Calculated properties

HSEsol run on AlGaO₆Sc₂ (R3) (remark: doubtful: it includes the strain energy of another functional's geometry) finished: energy of mixing from ScAlO3 and ScGaO3 in the R32 structure = -2.169 meV/atom